Computed values

With DFT-r2SCAN, we obtain for K2FeGeTe4 (I-42m) a largest spin moment on one atom of 3.512 μB.